Compound, Space group, Functional, Heat of formation [eV atom⁻¹]
ordered Na0.5Li0.5CdF3, R3, r²SCAN, -2.68
Rb2HgO2, I4/mmm, r²SCAN, -1.16
Pd8CuSi2, Immm, r²SCAN, -0.41
CsNdP4O12 (cesium neodymium tetraphosphate), P2_1, r²SCAN, -2.66